First-principles data

Crystal; Space group; System; Method; Result
CaV3Sb4; Fmmm; Nb substituting for V (site 1 of 2), 1 in 12; HSE06; DOS within ~0.4 eV of EF 0.559 states/eV per atom
D022 vanadium trialuminide; -; Pd substitutional on Al (site 1 of 2), 1 out of 27; PBEsol; DOS within ~0.4 eV of EF 0.457 states/eV per atom
CaIn2Bi; P4/mmm; neutral In-on-Ca antisite, 32-atom cell; r2SCAN+SOC; DOS within ~0.4 eV of EF 0.439 states/eV per atom
ZrTiMo2Si4; Pmm2; neutral O interstitial, periodic cell with 32 atoms; r²SCAN; DOS within ~0.4 eV of EF 0.579 states/eV per atom
Ca2TiRh4As3; P-4m2; -; HSE06; DOS within ~0.4 eV of EF 0.426 states/eV per atom
MoW2O8; Amm2; vanadium substitutional on W (7-fold site), 1 out of 6; AM05+U; DOS within ~0.4 eV of EF 0.226 states/eV per atom
SrMg2InGe; I4mm; neutral Mg-on-In antisite, periodic cell with 25 atoms; PBEsol; DOS within ~0.4 eV of EF 0.284 states/eV per atom
Mg2Pt9Ga; P4/mmm; -; PBEsol; DOS within ~0.4 eV of EF 0.710 states/eV per atom
YIr6Ge3Si; P-6m2; -; HISS; DOS within ~0.4 eV of EF 0.208 states/eV per atom
LiCu3MnSe4; P-43m; Fe substitutional on Mn, 1 out of 4; PBEsol; "DOS within ~0.4 eV of EF 0.409 states/eV per atom; electron spin polarization in an energy window around EF 79.42 %; total magnetization of the cell 13 μ_B; maximum site-projected spin moment 3.062 μ_B"
CaMg3; P6_3/mmc; Hf substitutional on Ca, 1 out of 12; optB88-vdW; DOS within ~0.4 eV of EF 0.634 states/eV per atom
La3Pd; Cmcm; neutral La-on-Pd antisite, periodic cell with 24 atoms; r2SCAN+SOC; DOS within ~0.4 eV of EF 1.225 states/eV per atom
La8As5P; I-4; Sb substitutional on As (site 2 of 2), 20% Sb doping; rev-vdW-DF2; DOS within ~0.4 eV of EF 0.810 states/eV per atom
Rh7Ga; Fm-3m; -; TM; DOS within ~0.4 eV of EF 1.042 states/eV per atom
RuRhCoAl; P3m1; neutral Al-on-Ru antisite, periodic cell with 36 atoms; r²SCAN; "DOS within ~0.4 eV of EF 0.648 states/eV per atom; electron spin polarization in an energy window around EF -21.31 %; maximum site-projected spin moment 2.128 μ_B"
Ca3La3Pd4; C2; neutral La-on-Pd antisite (site 3 of 3), periodic cell with 30 atoms; optB88-vdW; DOS within ~0.4 eV of EF 0.823 states/eV per atom